Task: estimate the harmonic transition-state theory on optB88-vdW//rev-vdW-DF2 result for the reaction Ir(MeCp)(chd)* → Ir(cyclo[CH2CHCHCHCHCH])(MeCp)* + H* on Ir(111) (chd: 1,3-cyclohexadiene) (remark: the same calculation in rev-vdW-DF2 missed its lab check on barriers).
Answer: log10 of the forward rate constant in s⁻¹ (200 °C) 9.0, log10 of the forward rate constant in s⁻¹ (300 °C) 9.8, log10 of the forward rate constant in s⁻¹ (400 °C) 10.4, log10 of the backward rate constant in s⁻¹ (300 °C, per site at unit coverages) -12.3 and log10 of the reaction probability per collision from the gas (300 °C) 0.0

Task: estimate the DFT (PBEsol) result for polar Pca2₁ Hf₀.₅Zr₀.₅O₂ containing Ba on 3.12% of cation sites together with compensating O-site vacancies on 1.56% of O sites (film orientation (001), biaxial strain +1%, alloy model: one Zr₁₆Hf₁₅BaO₆₃ SQS, domain state: single, tensor axes: 1 = long axis, 3 = P direction from the fluorite reference) (remark: not checked against measurements).
Answer: elastic constant C11 309 GPa, elastic constant C22 343 GPa, elastic constant C33 339 GPa, elastic constant C23 109 GPa, elastic constant C13 93 GPa and elastic constant C12 109 GPa

Task: estimate the r2SCAN meta-GGA result for polar orthorhombic (Pca2_1) HfO₂, Sn on 6.25% of cation sites, uncompensated O vacancies on 1.56% of O sites (fully relaxed, single Hf₃₀Sn₂O₆₃ SQS) (remark: not checked against measurements).
Answer: Hill bulk modulus 198 GPa and Hill shear modulus 109 GPa

Task: estimate the ωB97M-V//ωB97X-D3(BJ) result for the gas-phase dissociation Ni(CO)(CNMe)⁺ → Ni(CNMe) + CO⁺ (CNMe: methyl isocyanide) (remark: not checked against measurements; unsure, as CCSD(T) disagrees; the double hybrid and the other functionals disagree).
Answer: dissociation energy at 0 K 10.05 eV

Q: What does optB88-vdW//rev-vdW-DF2 give for IrF₄ on Al/Ir-terminated IrAl(110) (remark: the same calculation in rev-vdW-DF2 missed its lab check)?
A: The adsorption energy (negative if bound) is -5.32 eV and the formation energy (against Ir(s), HF(g) and H2(g)) is -0.87 eV.

Task: estimate the rev-vdW-DF2 result for AlCpI adsorbed on Al/Rh-terminated RhAl(110) (remark: some starts fell apart, so it may be short-lived).
Answer: shortest bond from adsorbate Al to surface Rh 2.50 Å, shortest bond from adsorbate Al to surface Al 2.58 Å, shortest bond from adsorbate C to surface Rh 2.26 Å, shortest bond from adsorbate C to surface Al 2.35 Å, longest C-C bond length within the adsorbate 1.51 Å and Al-C bond length within the adsorbate 2.21 Å

Q: What does optB88-vdW//r2SCAN+rVV10 give for trimethylindium adsorbed on a full inhibitor layer of aniline (bound by aniline → C6H6N* + ½ H2; 2.6 per nm²) on clean Mo(110) surface (slab cell with a surface area of 1.54 nm²) (remark: not checked against measurements; its electronic state is in doubt)?
A: The molecular adsorption energy (negative if bound) is -0.83 eV.

Task: estimate the LAK + Boltzmann transport with a constant mean free path result for cubic LaB₆ (lanthanum hexaboride) in Pm3̄m (DFT-r2SCAN optimised crystal structure) (remark: the same calculation in r2SCAN missed its lab check).
Answer: apparent carrier density from the size of the mean Hall coefficient at 295 K 3.38 ×10²² cm⁻³ and Hall mobility at 295 K per nm of mean free path 1.13 cm²/(V s)

Task: estimate the HSE06 on r2SCAN geometries result for an O atom (bonded to 2 In and 1 Zn; 3.75 Å from the defect) at interstitial H (charge -1; as a hydroxyl; nearest metals Ga at 2.5 Å, In at 2.5 Å, Ga at 2.6 Å, Ga at 3.0 Å and Ga at 3.0 Å) in amorphous In-Ga-Zn-O (In:Ga:Zn = 2:3:1) (remark: such values missed their lab check; a learned potential made the glass; it may ionize in a larger cell; metals trap two of the electrons, and in HSE06 such forms are almost never as stable as charge +1).
Answer: quadrupole coupling C_Q of ¹⁷O 3.50 MHz

Q: What does rev-vdW-DF2 give for the CoSi(100) slab with one N atom substituted at the Si site 3.0 Å below its Co/Si-terminated surface (N moves off-site on relaxation) (remark: this method missed its lab check on pure metals; the clean slab may be magnetic; run without spin, though it may be magnetic)?
A: The substitution energy (N taken from gaseous NH3 minus 3/2 H2, Si returned to solid Si) is 3.91 eV.

Task: estimate the DD-PBE0 result for O_i in low-density a-InGaZnO₄ (ρ = 5.53 g/cm³) (ε_F at the CBM, chemical potential from ½O₂, site with a peroxo group for q = 0, binding Ga (1.87 Å) and Zn (1.95 Å) through one O, and two Zn (1.96, 2.19 Å) through the other) (remark: a learned potential made the glass; not checked against measurements, and a related check on crystals missed; one site in one model).
Answer: formation energy (charge -2) -1.87 eV

Q: What does transition-state theory on r2SCAN-D4//PBE0-D3(BJ) give for the gas-phase reaction Sc(OMe)3 → ScH(OMe)2 + HCHO (remark: not checked against measurements; the saddle lies below the separated products)?
A: The log10 of the high-pressure rate constant in s⁻¹ (200 °C) is -12.9, the log10 of the high-pressure rate constant in s⁻¹ (300 °C) is -7.5 and the log10 of the high-pressure rate constant in s⁻¹ (400 °C) is -3.7.

Q: What does HSE06 on r2SCAN geometries give for a Zn atom (bonded to 5 O; 3.89 Å from the defect) at an O vacancy holding two H (charge +2; as one H on metal and a hydroxyl; the missing O was bonded to 2 In and 1 Ga; nearest metals Ga at 1.7 Å, In at 2.1 Å, Zn at 3.2 Å, In at 3.3 Å and Zn at 3.4 Å) in amorphous In-Ga-Zn oxide (In:Ga:Zn = 5:1:6) (remark: such values missed their lab check; a learned potential made the glass)?
A: The quadrupole coupling C_Q of ⁶⁷Zn is 15.5 MHz.

Q: What does r2SCAN-D4//ωB97X-D3(BJ) give for the gas-phase dissociative electron attachment e⁻ + CCl3Br → CCl3 + Br⁻ (remark: not checked against measurements)?
A: The thermochemical threshold energy at 0 K is -1.25 eV.

Task: estimate the RPBE result for Cl at the Rh(111)/TiN(111) coincidence interface with Ti-terminated TiN (1 solute per 1.00 nm², 16:13 surface unit cell match, twist angle 13.9°, TiN strain -0.4% and -0.4%) (remark: not checked against measurements; an idealized interface, with no sites tried inside the TiN).
Answer: segregation energy from a substitutional site in bulk Rh (negative if bound) (most stable site) -0.76 eV

Q: What does optB88-vdW//r2SCAN+rVV10 give for the reaction MoCp2H2 → C10H11Mo* + H* (by C-H scission; MoCp2H2 = bis(cyclopentadienyl)dihydridomolybdenum) at a full inhibitor layer of (dimethylamino)trimethylsilane (bound by SiMe3(NMe2) → SiC5H14N* + ½ H2; 2.0 per nm²) on bare W(110) (1.48 nm² cell) (remark: not checked against measurements; other bonds change too; the inhibitors move aside, over an unknown barrier; the top may be a constrained point on the way into the layer)?
A: The transition-state energy (relative to the separated reactants) is 1.75 eV.

Task: estimate the PBE0-D3(BJ)//ωB97X-D3(BJ) result for the dimer-to-monomer reaction (GaF₃)2 → GaF₃ + GaF₃ in the vapor phase (remark: not checked against measurements).
Answer: bond dissociation energy at 0 K 1.68 eV

Task: estimate the r2SCAN+rVV10 result for Os lattice-matched in-plane to an Ir(111) substrate (3 ML thick).
Answer: work function 5.45 eV, shortest distance from the first layer to substrate Ir 2.70 Å, Bader charge per atom of the first layer 0.07 e, magnitude of the top layer's Hirshfeld spin moment per atom 0.00 μB and top layer's d-band centre relative to the Fermi level -1.75 eV

Task: estimate the DFT (PBEsol) result for CaRh2B2 in Fddd (r2SCAN structure, axes a < b < c).
Answer: product ρλ of resistivity and mean free path (constant mean free path, along a) 34.0 ×10⁻¹⁶ Ω m², product ρλ of resistivity and mean free path (constant mean free path, along b) 32.2 ×10⁻¹⁶ Ω m², product ρλ of resistivity and mean free path (constant mean free path, along c) 61.0 ×10⁻¹⁶ Ω m² and product ρλ of resistivity and mean free path (constant mean free path, from the conductivity's mean over directions) 39.0 ×10⁻¹⁶ Ω m²

Task: estimate the HISS result for an O vacancy with added F near the interface of amorphous SiO2 on amorphous InGaZnO4 (5.6 Å into the amorphous SiO2 from interface 1) (remark: one site in one model; not checked against measurements).
Answer: passivation reaction energy (negative if exothermic) exchanging atoms with F2 molecules (Fermi level at mid-gap of amorphous InGaZnO4) -4.24 eV and passivation reaction energy (negative if exothermic) from HF, releasing 1/2 H2 (Fermi level at mid-gap of amorphous InGaZnO4) -1.20 eV

Q: What does r2SCAN meta-GGA give for Li at an interstitial site (Liᵢ) in diamond (carbon) (defect charge of +1)?
A: The distance from Li to C (the 4 nearest C) is 1.63 Å, the stretching force constant between Li and C (the 4 nearest C) is 16.3 eV/Å², the distance from Li to C (the 5th to 10th nearest C) is 1.84 Å and the stretching force constant between Li and C (the 5th to 10th nearest C) is 6.7 eV/Å².

Task: estimate the B2GP-PLYP-D3(BJ)//ωB97X-D3(BJ) result for O atom loss from gaseous As(O)H₂ to form AsH₂ (remark: not checked against measurements).
Answer: bond dissociation energy at 0 K 3.16 eV

Task: estimate the harmonic transition-state theory on optB88-vdW//rev-vdW-DF2 result for CH₃N(CH₃)NH* decomposition to N(CH₃)₂* and NH* over the N-terminated (101̄1) facet of epsilon-TaN (remark: the same calculation in rev-vdW-DF2 missed its lab check on barriers).
Answer: log10 of the forward rate constant in s⁻¹ (200 °C) 11.8, log10 of the forward rate constant in s⁻¹ (300 °C) 12.2, log10 of the forward rate constant in s⁻¹ (400 °C) 12.4 and log10 of the backward rate constant in s⁻¹ (300 °C, per site at unit coverages) -12.2

Task: estimate the B3LYP-D4/C-PCM result for the second TS in the aqueous Sn-O bond-breaking reaction between H₂SO₄ and the Sn(OH)₃-OSn(OH)₃ cluster model of SnO₂ (3 further explicit waters, etchant at 1 mol/L, its parts already together, a path on which the metal first binds the new group; at this point: H transfer).
Answer: Sn-O distance (bond to the leaving group) 2.417 Å and magnitude of the imaginary frequency 711 cm-1